Computed values

| Crystal | Case | Theory | Post-reaction outward dipole of the simulation cell minus that of the pre-reaction surface (any gas-phase product excluded) [e Å] |
|---|---|---|---|
| α-cristobalite SiO2 cut along the (101) plane and hydroxylated to 4.9 Q³ Si–OH groups per nm² | etch step (*O)SiF3 + H2O(g) + H2O(g) → *OH + H2O(g) + SiF3(OH)(g) (H2O breaking the last Si-O back bond, with a second H2O as the proton's relay; once the site has reacted with 2 HF), 1.63 nm² cell | r2SCAN+rVV10 | 0.10 |